Computed values

r2SCAN-L predicts that stumpflite (PtSb) has a magnetic moment of 0.00 μB/atom.
DFT-r2SCAN gives Cu13Ba [Fm-3c] a magnetic moment of 0.00 μB/atom.